Calculated properties

When ZnO (wurtzite, P63mc) is measured, the thermal conductivity is 60 W/(m K) (in the basal plane) and the thermal conductivity is 69 W/(m K) (along c).
Q: What does HSE06 hybrid DFT give for ZnO (P63mc)?
A: The lattice thermal conductivity κa at room temperature (Boltzmann transport, HSE06 hybrid functional) is 42.86 W m-1 K-1, the lattice contribution to the thermal conductivity along b at room temperature (Boltzmann transport, HSE06 hybrid functional) is 42.86 W m-1 K-1, the lattice thermal conductivity along the c axis at room temperature (BTE, HSE06) is 42.00 W m-1 K-1, the κ-weighted median phonon MFP (HSE06, BTE, 300 K) is 142.4 nm, the isotropic average of κl at room temperature in the absence of isotopic disorder (HSE06 Boltzmann transport calculation) is 46.78 W m-1 K-1 and the 4-phonon scattering normalised by total scattering for heat-transporting modes at room temperature (phonon Boltzmann equation, HSE06 hybrid DFT) is 9.7 %.